Computed values

| crystal | case | functional | remark | strain energy E_strain relative to the zero-stress cell [meV per formula unit] | average in-plane normal stress (positive in tension) [GPa] |
|---|---|---|---|---|---|
| anatase TiO2 | (100) film at +3% biaxial strain, space group Imma | r²SCAN+rVV10 | not checked against measurements | 53.4 | 7.8 |